Simulation summary

GFN1-xTB (tight binding) gives tetragonal Si5C (No. 119) a DOS within ~0.4 eV of E_F of 0.086 states/eV per atom.

revPBE predicts that a substitutional S impurity at the As site in orthorhombic Ga4AsBi3 (No. 38) (1/4 substitution) has a DOS within ~0.4 eV of E_F of 0.167 states/eV per atom.

PBE gives P substituting for Ge (site 1 of 4) in SnGe4 (C2/m) (6.25% P) a DOS within ~0.4 eV of E_F of 0.153 states/eV per atom.

PBEsol predicts that Ni substituting for Fe (4-fold site) in Fe3O4 (Fd-3m) (1 in 12) (remark: not the ground state; doubtful: the average over energy may be far from the value at the Fermi level itself, and can even change the other way) has a DOS within ~0.4 eV of E_F of 0.869 states/eV per atom.

In the lab, Fe (γ, Fm-3m) shows an ordered moment of 0.7 μB (for Fe, neutron diffraction). rSCAN predicts that tetragonal Fe (No. 139) has a DOS within ~0.4 eV of E_F of 1.128 states/eV per atom and a largest single-site spin moment (m_max) of 2.164 μB.

PBE predicts that CsCl-type CoSi has a DOS within ~0.4 eV of E_F of 0.668 states/eV per atom, a spin polarisation near the Fermi level of -36.20 % and a largest single-site spin moment (m_max) of 0.525 μB.

PBE gives a neutral missing Zn atom in cubic Laves phase Zn2Hf (24-atom supercell) (remark: doubtful) a DOS within ~0.4 eV of E_F of 0.969 states/eV per atom.

TPSS predicts that a substitutional Ga impurity at the Al site in AlTi2N MAX phase (12.5% Ga doping) has a DOS within ~0.4 eV of E_F of 0.441 states/eV per atom.